Calculated properties

[DD-PBE0 on HSE06 geometries] α-alumina, aluminum-site antimony (Sb_Al), charge +1, spin 1/2, about C3 symmetry (remark: this charge is never the stable one): total aluminum spin population = 0.00 electrons, total oxygen spin population = 0.66 electrons, total antimony spin population = 0.34 electrons